Computed values

SevenNet-0 (machine-learned potential) gives Sc2Zr2SeS5 [Pm] a formation energy of -1.65 eV per atom.

PBEsol gives a neutral interstitial H atom in cabriite (Pd2CuSn) (32-atom supercell, referenced to the pure elements) a formation energy of -0.13 eV.

r²SCAN+D3(BJ)-ATM gives K2CdGeO4(100) surface [I-4] (8.8 Å thick film) an ionization potential of 5.89 eV.

PET-OMat-S+D3(BJ) (machine-learned potential) predicts that the neutral Sr vacancy (site 1 of 2) in Sr2H2BrI [P4mm] (24-atom supercell, referenced to the pure elements) has a formation energy of 6.69 eV.

r2SCAN predicts that Mg substituting for Sc (site 1 of 2) in Sc8CuC4 [P-1] (1 in 16) has a substitution energy of 0.79 eV.

HSE06 predicts that Ir3Al4(0001) surface [R-3m] (20.2 Å thick film) (remark: doubtful: it includes the strain energy of another functional's geometry) has a surface energy of 1.71 J/m².

PBE0-1/3 predicts that Ca2ScIn3O8 [Cm] has a calculated band gap of 5.58 eV.

r2SCAN predicts that a Ge-for-N substitution in Zr2N2Se [P63/mmc] (1-in-16 replacement) has a substitution energy of 6.64 eV.

r2SCAN predicts that a neutral Cu-on-Sn antisite in Ag2CuSnSe4 [I-4] (32-atom cell) has a mean outward shift of the defect site's first shell of neighbours of -0.201 Å and a largest shift of a host atom of 0.205 Å.

N12-SX predicts that Ag2HgSnTe4 [I-42m] has a calculated widest gap near the Fermi level of 0.304 eV and a calculated gap between filled and empty levels of 0.304 eV.

PBEsol gives Nb5Ge [Cmmm] a calculated band gap of 0.00 eV.

LDA gives an isolated sheet of Ti2Sn2SSe7 [Cm] (thickness 1 layer) a density of states within about 0.2 eV of the Fermi level of 0.206 states/eV per atom.